* scheelite-type YVO4 [I41/a], (114) surface: DFT (r2SCAN) surface energy 1.00 J/m2
* Zr3GaC [Cmcm], (001) surface: DFT (r2SCAN) surface energy 2.04 J/m2
* Hf5N2(510) [C2/c]: DFT (LDA) surface energy 2.27 J/m2
* YFe2GaC(111) [Cmcm]: DFT (r2SCAN) surface energy 1.91 J/m2
* Pd2PbBi(11-1) [Cm]: DFT (r2SCAN) surface energy 0.68 J/m2
* Nb4Ru(01-18) [R-3m]: DFT (r2SCAN) surface energy 2.63 J/m2
* V2TcOs [Fm-3m], (331) surface: DFT (r2SCAN) surface energy 3.26 J/m2
* Hg3BeSe4(102) [I-42m]: r2SCAN+rVV10 surface energy 0.37 J/m2
* Hg4Te3Se(102) [I-42m]: r2SCAN+rVV10 surface energy 0.27 J/m2
* Pt2Mo-type VNi2 [Immm], (001) surface, no spin: r2SCAN+rVV10 surface energy 3.37 J/m2
* KSnAs(10-11) [P6_3mc]: DFT (r2SCAN) (remark: may be polar) surface energy 0.53 J/m2
* Zr2Ni3(311) [Fdd2], no spin: DFT (r2SCAN) surface energy 2.05 J/m2
* PaZr2(10-11) [P-6m2]: r2SCAN+rVV10 surface energy 1.70 J/m2
* HfTe4(102) [P2_1/m]: DFT (r2SCAN) surface energy 0.11 J/m2
* CePd7Au4(001) [P-1]: RPBE surface energy 0.64 J/m2
* MgCdZn2Te4(103) [I-4]: r2SCAN+rVV10 surface energy 0.57 J/m2